Calculated properties

Q: What does PBEsol give for MgTiRhIn (F-43m, #216)?
A: The c<sub>44</sub> is 71.04 GPa, the Poisson's ratio from the Hill-averaged bulk and shear moduli is 0.364, the longitudinal wave velocity of the polycrystalline aggregate is 4.982 km s⁻¹, the aggregate shear-wave velocity V<sub>S</sub> is 2.305 km s⁻¹ and the Debye temperature derived from elastic moduli is 304.7 K.

Q: What does MACE-MPA-0 (machine-learned potential) give for ZrAgAl (P-6m2, #187) (uniaxial ε_[0001] = +1.5%, ε<sub>⊥</sub> = 0)?
A: The E(ε) − E(0) is 1.520 meV/atom and the uniaxial normal stress (compression negative) is 1.698 GPa.

Q: What does PBEsol give for TiSnO<sub>4</sub> (I4<sub>1</sub>/amd, #141) (remark: without LO-TO splitting)?
A: The highest phonon wavenumber at q = 0 (without LO–TO splitting) is 882 cm^-1.

Task: estimate the OFR2 result for Mn8CN (Fm-3m).
Answer: enthalpy of formation 0.0 eV atom⁻¹